TaSb2 (space group C2/m) by HSE06, intrinsic part, bands filled at 300 K => spin Hall conductivity in HSE06 -227 ħ/e S/cm, spin Hall conductivity in HSE06 with the spin along its own flow 412 ħ/e S/cm
orthorhombic C₂OsTh (space group Amm2) by HSE06, intrinsic part, bands filled at 300 K => spin Hall conductivity in HSE06 146 ħ/e S/cm, spin Hall conductivity in HSE06 with the spin along its own flow 96 ħ/e S/cm
Au4Si (space group I-42m) by HSE06, intrinsic part, bands filled at 300 K => spin Hall conductivity in HSE06 171 ħ/e S/cm, spin Hall conductivity in HSE06 with the spin along its own flow 41 ħ/e S/cm
trigonal AsBiPb (space group P3m1) by HSE06, intrinsic part, bands filled at 300 K => spin Hall conductivity in HSE06 715 ħ/e S/cm, spin Hall conductivity in HSE06 with the spin along its own flow 276 ħ/e S/cm
eta-N₃Ta₂ by HSE06, intrinsic part, bands filled at 300 K => spin Hall conductivity in HSE06 -46 ħ/e S/cm, spin Hall conductivity in HSE06 with the spin along its own flow 17 ħ/e S/cm
trigonal Cu₂HfP₂ (space group P3̄m1) by HSE06, intrinsic part, bands filled at 300 K => spin Hall conductivity in HSE06 -81 ħ/e S/cm, spin Hall conductivity in HSE06 with the spin along its own flow 41 ħ/e S/cm
hexagonal AuSbSn (space group P6₃/mmc) by HSE06, intrinsic part, bands filled at 300 K => spin Hall conductivity in HSE06 206 ħ/e S/cm, spin Hall conductivity in HSE06 with the spin along its own flow 107 ħ/e S/cm